Zn₃Li₂Ge₆O₁₆ [No. 4] by DFT (r2SCAN) => flatness of the equilibrium shape 1.07, share of the equilibrium shape on its main form of face 27 %, mean surface energy of the equilibrium shape 1.108 J/m², formation energy of a 5 nm particle -1.776 eV per atom
MgCuO₂ [No. 67] by DFT (r2SCAN) => flatness of the equilibrium shape 1, share of the equilibrium shape on its main form of face 74 %, sphericity of the equilibrium shape 0.80
Bi₂GeO₅ [No. 36] by r2SCAN+rVV10 => flatness of the equilibrium shape 1.03